Simulation summary

Compound; System; Theory; Defect formation energy (no ionic relaxation) [eV]
brownmillerite-type C2A; neutral calcium monovacancy, calcium-rich environment; r2SCAN meta-GGA; 10.07